First-principles data

## the reaction HI* + O* → OH* + I* on Si-terminated Mo5Si3(110)
optB88-vdW//rev-vdW-DF2 results
remark: not checked against measurements
reaction energy (each species adsorbed separately): -1.31 eV

## bare GaSb(110), neutral Se atom on Sb's site, 1.58 nm² surface cell
r2SCAN+rVV10 results
remark: this method missed its lab check; may include the trapping of the dopant's carrier
segregation energy from the sixth atomic layer to the top atomic layer (negative if favourable): -0.81 eV
segregation energy from the sixth atomic layer to the second atomic layer (negative if favourable): -0.35 eV
segregation energy from the sixth atomic layer to the third atomic layer (negative if favourable): -0.07 eV
segregation energy from the sixth atomic layer to the fourth atomic layer (negative if favourable): -0.16 eV

## CuAl2 (space group I4/mcm), randomly placed Ir atoms on Cu sites, 11.9 per 100 lattice sites, or 36% of the Cu sites
PBEsol results
root-mean-square displacement of the atoms from their lattice sites: 0.09 Å
largest principal strain against the perfect crystal at equal volume (in any cell, uncertain by up to 2 points): 1.8 %

## amorphous mixed oxide of indium, gallium and zinc in the atomic proportions 1:3:2, O atom (bonded to 2 Ga and 2 Zn; 3.99 Å from the defect) at interstitial H (charge +1; as a hydroxyl; nearest metals Zn at 2.3 Å, Ga at 2.3 Å, Zn at 2.8 Å, Ga at 2.9 Å and Ga at 3.0 Å)
LAK on r2SCAN geometries results
remark: such values missed their lab check; a learned potential made the glass; includes a lasting rearrangement of the glass; the sign means little, as η is near 1
quadrupole coupling C_Q of ¹⁷O: 3.11 MHz

## a-GaZnO (Ga:Zn = 2:1), O atom (bonded to 3 Ga; 3.03 Å from the defect) at an O vacancy with one H 3.5 Å away (charge -1; as H on metal; the missing O was bonded to 2 Ga and 1 Zn; the metals nearest to the vacant site are Ga at 1.3 Å, Ga at 1.8 Å, Zn at 2.1 Å, Ga at 3.2 Å and Ga at 3.5 Å)
r2SCAN results
remark: not checked against measurements; a learned potential made the glass; metals trap two of the electrons; without the cell's charged background, about 0.2 eV higher per unit of positive charge; with the core hole its sign may differ
initial-state O 1s binding-energy shift (relative to its element's mean in the defect-free film): -0.73 eV
initial-state O 1s binding-energy shift (relative to the same atom without the defect): -0.04 eV

## a-InZnO (In:Zn = 5:1), O atom (neighbours In at 2.12 Å (which has 5 O), In at 2.19 Å (4 O), In at 2.33 Å (5 O), Zn at 2.37 Å (4 O); 2.43 Å from the defect) at an O vacancy (charge +2; the missing O was bonded to 3 In; nearest metals In at 2.3 Å, In at 2.5 Å, In at 2.8 Å, In at 3.2 Å and In at 3.2 Å), broadening of 1 eV, energy axis shifted so the ZnO peak matches experiment
r2SCAN with a full core hole results
remark: such values missed their lab check; a learned potential made the glass
onset of the O K-edge absorption (where the cross-section reaches 0.25 Mb): 531.27 eV
centroid of the O K-edge absorption (over 528 to 548 eV): 537.76 eV
peak energy of the O K-edge absorption (1st of 2 peaks): 532.5 eV
peak energy of the O K-edge absorption (2nd of 2 peaks): 543.9 eV

## In on Si's site with added H near the interface of SiO2 on Si0.75Ge0.25(001) strained to Si, Si<sub>0.75</sub>Ge<sub>0.25</sub> side of interface 1, d = 3.5 Å
HSE06 results
remark: one site in one model; not checked against measurements
binding energy (positive if bound) relative to a free H atom (charge 0 before and after): 2.29 eV
binding energy (positive if bound) relative to a free H atom (Fermi level at the VBM of Si0.75Ge0.25): 2.25 eV
binding energy (positive if bound) relative to a free H atom (Fermi level at mid-gap of Si0.75Ge0.25): 1.79 eV
binding energy (positive if bound) relative to a free H atom (Fermi level at the CBM of Si0.75Ge0.25): 1.33 eV

## gas-phase dissociative ionization e⁻ + BMe2(acac) → BMe(acac)⁺ + CH3 + 2 e⁻, acac: acetylacetonato
ωB97M-V//ωB97X-D3(BJ) results
remark: not checked against measurements
thermochemical threshold energy at 0 K: 8.06 eV

## clean anatase TiO<sub>2</sub>(101) surface, C atom (bonded to H and 2 C, and to Ti of the surface) of intact adsorbed pyrrole, adsorption density 0.86 nm⁻²
PBEsol ΔSCF on r2SCAN+rVV10 geometries results
remark: not checked against measurements
core-level C 1s binding-energy shift (relative to C bonded to H and 2 C in gaseous pyrrole): -0.41 eV

## gas-phase dissociative ionization e⁻ + W(NtBu)2(NMe2)2 → W(NtBu)2(NMe2) + NMe2⁺ (rearranged) + 2 e⁻
ωB97M-V//ωB97X-D3(BJ) results
remark: not checked against measurements
thermochemical threshold energy at 0 K: 9.38 eV

## bare Al(111), ordered monolayer of the sulfonic acid C18H38O3S (R-SO3H → RSO3* + ½ H2, R = octadecyl), 3.63 molecules per nm², 1 per cell
optB88-vdW on rev-vdW-DF2 geometries results
remark: not checked against measurements; a thicker slab binds a little more weakly
reaction energy per molecule (from the uncoated surface and the gas, negative if favourable): -4.38 eV

## MoF6 adsorbed on bare wurtzite ZnO(10-10), coverage 0.75 per nm², intact
HSE06-D3//r2SCAN+rVV10 results
remark: not checked against measurements; at best metastable, as a reacted form is lower in r2SCAN+rVV10; a bond of the surface opens
adsorption energy (negative if bound): -2.17 eV

## O adsorbed on clean cubic TaN(100), coverage 7.8 nm⁻², 0.77 nm² surface cell
r2SCAN+rVV10 results
remark: a rebuilt layer, which a real surface needn't reach; r2SCAN+rVV10's magnetism here may be an artefact; the starting surface has a lower form
number of broken back bonds in the cell: 11

## single O atom inserted into amorphous Ni<sub>50</sub>Ta<sub>50</sub>, averaged over cells, tunneling neglected
PBEsol + harmonic transition-state theory on rescaled r2SCAN geometries and vibrations results
remark: not checked against measurements; the glass itself settled at a site, which makes this unsure; a most stable site has a host atom moved to another place, and a lower one may have been missed; for H in metallic glasses such barriers are mostly above the measured ones; a learned potential made the glass; may be off by several orders of magnitude
log10 of the diffusivity in m²/s (25 °C): -41.0
log10 of the diffusivity in m²/s (100 °C): -34.1
log10 of the diffusivity in m²/s (400 °C): -21.8

## hafnon (hafnium(IV) silicate), Y<sub>Hf</sub>-B<sub>Si</sub> complex, charge -1, spin 1/2, about Cs symmetry, nucleus: B with 4 O at 1.46 to 1.49 Å, part of the defect, 1.48 Å from the atom with the most spin
r2SCAN on HSE06 geometries results
remark: in a test radical the isotropic part was over 25% off the all-electron value
isotropic ¹¹B hyperfine coupling a: -21.6 MHz
axial ¹¹B hyperfine coupling b (A∥ = a + 2b): -2.77 MHz

## amorphous Si<sub>2</sub>N<sub>2</sub>O with one added Sn atom, total charge +2, E<sub>F</sub> halfway between the band edges, sample mean over cells with the metal at each cell's lowest-energy site
PBEsol on r2SCAN geometries results
remark: not checked against measurements; a learned potential made the glass; the guest binds to a flaw of the glass in some cells
solution energy (against bulk Sn): 2.59 eV
solution energy (against a free Sn atom): -0.98 eV

## ZrSiO4 (space group I41/amd), interstitial H, net spin 0 μB at charge +1 and 1 μB at charge 0
HSE06 results
remark: one charge is never the lowest (negative U); from an extrapolated curve; such barriers missed their lab check, and real ones can be far lower
classical capture barrier from the configuration-coordinate curves (electron capture at charge +1): 0.01 eV
Marcus capture barrier (electron capture at charge +1): 0.01 eV

## single Ag adatom at a close-packed step of Ni(100)
transition-state theory on RPBE results
remark: the same calculation in r2SCAN+rVV10 missed its lab check on barriers
rate per path of descending the step by a hop (25 °C): 15000 s⁻¹
rate per path of descending the step by a hop (100 °C): 640000 s⁻¹
rate per path of descending the step by a hop (250 °C): 4.7e+07 s⁻¹
rate per path of descending the step by a hop (400 °C): 5.1e+08 s⁻¹

## amorphous mixed oxide of indium, gallium and zinc in the atomic proportions 1:1:2, In atom (bonded to 6 O; 3.74 Å from the defect) at an O vacancy (charge 0; the missing O was bonded to 1 In, 1 Ga and 2 Zn; nearest metals Zn at 1.8 Å, In at 1.9 Å, Zn at 1.9 Å, Ga at 2.5 Å and Zn at 3.4 Å)
LAK on r2SCAN geometries results
remark: such values missed their lab check, which had only other elements; a learned potential made the glass
quadrupole coupling C_Q of ¹¹⁵In: 156 MHz

## one H sitting in an O vacancy of amorphous In-Si oxide having In:Si = 14:1, mean across sites, E<sub>F</sub> at CBM, reservoirs ½O<sub>2</sub> and ½H<sub>2</sub>
HSE06 results
remark: a learned potential made the glass; not checked against measurements; some of its traps are shallow in r2SCAN, and may ionise in a larger cell; at some sites another trap is over 1 eV lower
formation energy (charge -1): 4.90 eV

## a-InZnO (In:Zn = 1:5), Zn atom (bonded to 5 O; to 4 O without the defect; 3.94 Å from the defect) at interstitial H (charge -1; as a hydroxyl; nearest metals Zn at 2.3 Å, Zn at 2.3 Å, Zn at 2.6 Å, In at 2.6 Å and In at 2.6 Å)
r2SCAN results
remark: not checked against measurements; a learned potential made the glass; metals trap two of the electrons, and in HSE06 such forms are almost never as stable as charge +1; without the cell's charged background, about 0.2 eV higher per unit of positive charge; with the core hole its sign may differ
initial-state Zn 1s binding-energy shift (relative to its element's mean in the defect-free film): -0.21 eV
initial-state Zn 1s binding-energy shift (relative to the same atom without the defect): -0.35 eV

## hydroxylated α-cristobalite SiO<sub>2</sub>(101) (single silanols, 4.9 OH/nm²), band of the bend of OH bonded to Si (mixed with the Si-O stretch of OH bonded to Si; motion of the slab's own bonds; the lower in wavenumber of 2 such; 2 modes per cell) at the reacting site after the step La-O-H* + HfCl4 → La-O-HfCl3* + HCl (earlier: LaCp3 binds at O-H and loses Cp as CpH, then H2O replaces the grafted group's Cp with OH, releasing CpH (twice)), cell area 1.6 nm²
r2SCAN+rVV10 results
remark: such values missed their lab check in r2SCAN+rVV10; the product may have lower forms; less sure, as it couples to atoms that were held
harmonic wavenumber (intensity-weighted mean): 851 cm-1

## O vacancy near the interface of HfO2/SiO2 on Si(001) (model 2), depth 1.1 Å into a-HfO<sub>2</sub> from the second SiO<sub>2</sub>–HfO<sub>2</sub> interface (interface 3), mixed 2 Hf + 1 Si coordination
TASK results
remark: one site in one model; includes a wider rearrangement of the stack; not converged with the cell's size; a lower structure may be missing; the same calculation in HSE06 missed its lab check
effective correlation energy U (charge +1): -2.75 eV

## MgO (space group Fm-3m), B on Mg's site next to B on Mg's site, charge -1, spin 1/2, about C2v symmetry, nucleus: O with 1 B at 1.44 Å and 4 Mg at 1.97 to 2.23 Å, 1.44 Å from the atom with the most spin, mean of 2 alike
HSE06 results
isotropic ¹⁷O hyperfine coupling a: -3.02 MHz
axial ¹⁷O hyperfine coupling b (A∥ = a + 2b): -7.28 MHz
quadrupole coupling eQVzz/h of ¹⁷O: -4.44 MHz
field-gradient asymmetry η: 0.82
net spin on the atom (in its Voronoi cell): 0.038 electrons
net p spin on the atom (in its PAW sphere): 0.024 electrons